{"formula": "gaseous MoO2(NEtMe)", "case": "name: (ethylmethylamido)dioxomolybdenum", "xc": "ωB97X-D3(BJ)", "Mo-O distance (center to ligand) [Å]": 1.690, "Mo-N distance [Å]": 1.926, "smallest N-Mo-O angle [degrees]": 118, "largest N-Mo-O angle [degrees]": 123, "O-Mo-O angle [degrees]": 118}
{"formula": "gaseous MoO2F2⁻", "case": "doublet, anion of: difluorodioxomolybdenum", "xc": "ωB97X-D3(BJ)", "Mo-O distance (center to ligand) [Å]": 1.708, "Mo-F distance (center to ligand) [Å]": 1.939, "F-Mo-F angle [degrees]": 88, "F-Mo-O angle [degrees]": 112, "O-Mo-O angle [degrees]": 116}